Formula	Space group	Case	Functional	Result
Ta<sub>2</sub>CS<sub>2</sub> (tantalum carbosulfide)	R-3m	-	DFT-LDA	magnetization M 0.0 μ_B/atom
ZrPd<sub>2</sub>Be<sub>3</sub> intermetallic	P6/mmm	(30-31) facet	r2SCAN+rVV10	WF 4.1 eV
sodium hafnium sulfide (NaHf<sub>4</sub>S<sub>7</sub>)	R3m	-	r2SCAN+rVV10	atomic volume 21 Å^3/atom
CdAl<sub>2</sub>GeN<sub>4</sub>	Pmn2<sub>1</sub>	temperature: 300	Boltzmann equation in r2SCAN+rVV10	r²SCAN+rVV10 κ<sub>l</sub>,avg at T = 300 K 52.8 W/(m K); smallest principal value of the lattice thermal conductivity tensor at 300 K from the Boltzmann transport equation with r²SCAN 46.12 W/(m K); ratio of maximum to minimum directional lattice thermal conductivity at 300 K from the Boltzmann transport equation with the r2SCAN functional 1.25; r2SCAN BTE mode-averaged phonon linewidth normalized by frequency at 300 K 0.42 %; off-diagonal fraction κ<sub>OD</sub>/κ<sub>L</sub> at 300 K (BTE, r2SCAN) 0.26 %
Lu<sub>2</sub>In<sub>2</sub>Te<sub>3</sub>Se	R-3m	-	r2SCAN meta-GGA	ρ 6.76 g/cc; signed distance to the hull of all other phases (positive above) 65 meV atom⁻¹; cohesive energy per atom 3.98 eV per atom
NbGe	Pnma	-	r2SCAN, harmonic	r2SCAN wavenumber of the lowest Γ-point optical phonon (negative when imaginary) 91 cm-1; highest Γ-point phonon frequency without LO-TO splitting (r2SCAN) 271 cm-1; r2SCAN frequency of the softest cell-doubling mode (imaginary shown as negative) 57 cm-1; phonon ω<sub>min</sub> (r2SCAN, negative if imaginary, else 0) 0 cm-1; r²SCAN maximum phonon frequency ω<sub>max</sub> 271 cm-1; phonon DOS centroid (r2SCAN) 159 cm-1
ytterbium zirconium antimonide (YbZrSb)	P4/nmm	-	r2SCAN meta-GGA	magnetization M 0.0 μ_B/atom
GeSbTe	P-3m1	-	r2SCAN+rVV10	atomic volume 29 Å^3/atom
magnesium molybdenum sulfide (MgMo<sub>2</sub>S<sub>4</sub>)	P-1	-	HSE06 hybrid DFT	computed VBM–CBM gap 1.2 eV
Tm<sub>3</sub>Pt<sub>4</sub> intermetallic	R-3	-	r2SCAN meta-GGA	product λ⟨ω²⟩ of EPC constant and mean square phonon frequency 25 meV²; r2SCAN logarithmically averaged phonon energy ħω_log 7.2 meV
Rb<sub>3</sub>Ca<sub>2</sub>VMo<sub>2</sub>O<sub>12</sub>	C2	-	r2SCAN meta-GGA	atomic volume 17 Å^3/atom
CdBr	P63/mmc	temperature: 600, bands: hse06, carriers: holes, doping: 19	AMSET without the carriers' screening of phonons (r2SCAN's bands fitted to HSE06's, with spin-orbit coupling)	p-type Seebeck coefficient S (10¹⁹ cm⁻³, 600 K, AMSET) 504 μV/K; AMSET power factor S²σ at optimal hole doping at 600 K 3.2 μW/(cm K²); AMSET best-axis power factor S²σ at optimal hole doping at 600 K 3.6 μW/(cm K²); ratio of the maximum p-type power factor along the best axis to the worst-axis power factor at the same carrier concentration (AMSET, 600 K) 1.5; figure of merit zT at 600 K and optimal hole doping, using an assumed value of κ<sub>l</sub> 0.18